## Ba₃Sr₅Sn₁₆ (Pm, no. 6)
PET-OMAD-S (machine-learned potential) results
heat of formation: -0.54 eV atom⁻¹

## ZrSc₇As₄ (I4̄2m, no. 121)
r2SCAN results
heat of formation: -1.11 eV atom⁻¹

## barium tritelluride (P4̄2₁m, no. 113)
PBEsol+SOC results
heat of formation: -0.92 eV atom⁻¹

## Al₂In₂PAsSb₂ (Fmm2, no. 42)
HSE06 results
heat of formation: -0.33 eV atom⁻¹

## Mg₂In (Immm, no. 71)
PBEsol+D3(BJ) results
remark: doubtful: it includes the strain energy of another functional's geometry
heat of formation: -0.11 eV atom⁻¹

## Au₃Pt (I4/mmm, no. 139)
PET-MAD-S 1.6 (machine-learned potential) results
heat of formation: 0.03 eV atom⁻¹

## BaPtCu (P-6m2)
LDA results
heat of formation: -0.41 eV atom⁻¹

## MgSc₃Pd₂ (P4/mmm, no. 123)
PBEsol results
heat of formation: -0.60 eV atom⁻¹

## Al₃Sn (Pm3̄m, no. 221)
PBEsol+D3(BJ) results
heat of formation: 0.11 eV atom⁻¹

## ScNbB₂ (Amm2, no. 38)
PBEsol results
heat of formation: -0.65 eV atom⁻¹

## BaCa2I4Br2 (C2)
PET-MAD-S 1.6 (machine-learned potential) results
heat of formation: -2.21 eV atom⁻¹

## HgP₂ (Pna2₁, no. 33)
LDA results
remark: doubtful: it includes the strain energy of another functional's geometry
heat of formation: 0.00 eV atom⁻¹